amorphous InGaZnO4, Zn atom (neighbours O at 1.98, 2.00, 2.03, 2.10 and 2.40 Å; nearest metal Ga at 2.88 Å; 4.21 Å from the defect) at an O vacancy holding two H (charge +1; as two H on metals; the missing O was bonded to 2 In, 1 Ga and 1 Zn; nearest metals In at 2.1 Å, Zn at 2.2 Å, Ga at 2.3 Å, In at 2.7 Å and Zn at 3.1 Å); r²SCAN (remark: a learned potential made the glass; the structure isn't a minimum in HSE06; this form is never the stable one in HSE06); spin-up minus spin-down s-electron count in the atomic PAW sphere 0.003 electrons; p-orbital spin population in the atom's PAW sphere 0.005 electrons; nd↑ − nd↓ in the atom's PAW sphere 0.009 electrons
amorphous Ga-Zn-O with Ga:Zn = 5:1, Zn atom (neighbours O at 1.93, 1.94 and 1.97 Å; nearest metal Ga at 2.95 Å; 2.34 Å from the defect) at an O vacancy (charge +1; the missing O was bonded to 2 Ga and 1 Zn; nearest metals Ga at 1.5 Å, Zn at 2.3 Å, Ga at 2.4 Å, Ga at 3.0 Å and Zn at 3.5 Å); r²SCAN (remark: a learned potential made the glass; this form is never the stable one in HSE06); spin-up minus spin-down s-electron count in the atomic PAW sphere 0.007 electrons; p-orbital spin population in the atom's PAW sphere 0.011 electrons; nd↑ − nd↓ in the atom's PAW sphere 0.007 electrons